TiIrO4(110) slab in I41md, 9.3-Å-thick slab | v2-sregTM | electron affinity: 6.53 eV
lanthanum orthoantimonate(001) slab in I41/a, 11.6-Å-thick slab | r2SCAN | electron affinity: 4.01 eV
CsLiTeCl6 in P312, (11-20) surface, 6.6 Å film | LDA | electron affinity: 5.29 eV
CoSb2O3Br2, 2D form | PBEsol+U (remark: not the ground state) | electron affinity: 3.68 eV